Task: estimate the SevenNet-0 (machine-learned potential) result for hexagonal CoNi₂InSb (P6̄m2).
Answer: enthalpy of formation -0.1 eV/atom

Q: What does PET-OMat-S+D3(BJ) (machine-learned potential) give for monoclinic ordered SnS₀.₂₅Se₁.₇₅ (Cm)?
A: The enthalpy of formation is -0.4 eV/atom.

Q: What does r²SCAN give for monoclinic Tl₂SeSO₄F₂ (Pm)?
A: The enthalpy of formation is -1.3 eV/atom.

Task: estimate the GGA-PBEsol result for CsCl-type cesium hydride (Pm3̄m).
Answer: enthalpy of formation -0.2 eV/atom
As measured, CsH (cubic, Fm-3m) has a formation enthalpy of -54 kJ/mol, or -0.28 eV/atom (298 K).

Task: estimate the r²SCAN result for monoclinic NbB₃ (C2/c).
Answer: enthalpy of formation -0.5 eV/atom

Task: estimate the MACE-MPA-0 (machine-learned potential) result for triclinic SrCl₄ (P1̄).
Answer: enthalpy of formation -1.6 eV/atom

Q: What does MACE-MPA-0 (machine-learned potential) give for orthorhombic ZrCoGa₂ (Cmcm)?
A: The enthalpy of formation is -0.5 eV/atom.

Q: What does r²SCAN+SOC give for cubic Cs₂AgGaCl₆ (Fm3̄m) (remark: doubtful: it includes the strain energy of another functional's geometry)?
A: The enthalpy of formation is -1.6 eV/atom.